Simulation summary

1. a-C18H39N21Si22 (2.007 g/cc): r2SCAN+rVV10 (remark: a learned potential made the glass) harmonic phonon specific heat at 500 K 1.33 kJ/(kg K), harmonic phonon specific heat at 600 K 1.46 kJ/(kg K)
2. a-In2O3–Ga2O3–SnO2–ZnO (62.1 mol% In2O3, 10.3 mol% Ga2O3, 15.5 mol% SnO2, 12.1 mol% ZnO): r2SCAN+rVV10 (remark: a learned potential made the glass) harmonic phonon specific heat at 500 K 0.436 kJ/(kg K), harmonic phonon specific heat at 600 K 0.448 kJ/(kg K)
3. a-Si0.56Al0.36Ba0.08O1.56N0.12: r2SCAN with HSE06's shift (remark: a learned potential made the glass) computed optical band gap (Tauc) 6.019 eV, real part of the refractive index at 633 nm 1.566
4. amorphous Sn67Ga12W11Zn10 oxide: r²SCAN (remark: a learned potential made the glass) DC dielectric constant 15.767
5. amorphous Fe51B20Ni18Nb11: r²SCAN (remark: a learned potential made the glass) specific mass 7.72 g/cm^3
6. amorphous InGaZnO4, Tl on In's site, mean over sites: r²SCAN (remark: the same calculation in HSE06 failed its lab check; a learned potential made the glass) trap level E_t − E_v (+1/0) -0.07 eV, acceptor ionization energy (0/−1) 2.00 eV, trap level E_t − E_v (−1/−2) 1.67 eV, trap level E_t − E_v (0/−2) 1.84 eV
7. amorphous Hf78Ba11Si11 oxide: r²SCAN (remark: a learned potential made the glass) DC dielectric constant 15.973
8. a-Ta2O5–Nb2O5–Y2O3 (60 mol% Ta2O5, 30 mol% Nb2O5, 10 mol% Y2O3): r2SCAN+rVV10 (remark: a learned potential made the glass) mean Z*_Nb 5.95 e, mean Z*_O -2.45 e, mean Z*_Ta 6.19 e, mean Z*_Y 4.26 e